{"formula": "Rb4Mo14N21", "sg": "P-6", "xc": "GGA-PBEsol", "formation energy [eV atom⁻¹]": -0.55}
{"formula": "MgAlBO4", "sg": "I-4", "xc": "HSE", "calculated minimum vertical gap between the valence and conduction bands [eV]": 7.44}